DFT results

Ba2 Ca2 N6 Si2 Sr1 [C2/c] by r²SCAN+U ΔSCF, scaled to measurement → estimated energy of Ce³⁺'s lowest 4f-5d absorption 1.54 eV
F5 In1 Mg1 [C2/c] by DFT (r2SCAN) → bulk modulus 94 GPa
Ga2 Ge2 O7 (010) surface [P-1] by DFT (r2SCAN) → ionization potential 8.00 eV
BaMgSbF [P4/nmm] by hybrid DFT (HSE06) (remark: or more) → hole mass in HSE06, in the heaviest direction 50 mₑ